Simulation summary

Task: estimate the SevenNet-0 (machine-learned potential) result for a neutral sulfur vacancy in zinc sulphide (No. 119) (under -1% of biaxial strain in the (001) plane, 32-atom cell, S-rich).
Answer: E$_f$ 4.00 eV